First-principles data

r2SCAN+rVV10 on rev-vdW-DF2 geometries gives an ordered monolayer of the phosphonic acid C11H25O4P (R-PO(OH)2 → RPO3H* + ½ H2, R = 11-hydroxyundecyl) on unmodified cobalt (0001) (molecules packed at 3.17 per nm², 1 to a cell) (remark: not checked against measurements) a reaction energy per molecule relative to the uncoated surface and gas-phase molecules (negative = favorable) of -2.72 eV and a work function of the bare surface of 5.11 eV.

DFT (r2SCAN) predicts that a Zn atom (bonded to 4 O; 3.68 Å from the defect) at an O vacancy (charge 0; the missing O was bonded to 1 Ga and 3 Zn; nearest metals Ga at 1.6 Å, Zn at 1.7 Å, Zn at 2.5 Å, Zn at 2.6 Å and Zn at 3.7 Å) in amorphous InGaZnO4 of low density (5.24 g/cm³) (remark: not checked against measurements; a learned potential made the glass; with the core hole its sign may differ) has an initial-state Zn 1s core-level binding energy shift relative to the Zn average in the defect-free film of -0.18 eV and a Zn 1s BE shift (initial state only, same atom, defective minus pristine) of -0.10 eV.

rev-vdW-DF2 gives Ni(CH2CHCH2)(CH2CHCH)* → Ni(CH2CHCH2)* + CH2CHCH* on Si-terminated NiSi2(111) (remark: this method missed its lab check) an energy barrier for the surface reaction from the adsorbed initial state of 0.20 eV.

harmonic transition-state theory on r2SCAN+rVV10//rev-vdW-DF2 gives the reaction MoOI2* → MoI2* + O* on Si-terminated tetragonal MoSi2(112) (remark: the same calculation in rev-vdW-DF2 missed its lab check on barriers) a log10(k_1/s⁻¹), forward step, T = 200 °C of 8.5, a log10(k_1/s⁻¹), forward step, T = 300 °C of 9.2, a log10(k_1/s⁻¹), forward step, T = 400 °C of 9.8 and a log10 of the reverse rate constant in s⁻¹ at 300 °C, per site at unit coverages of 4.1.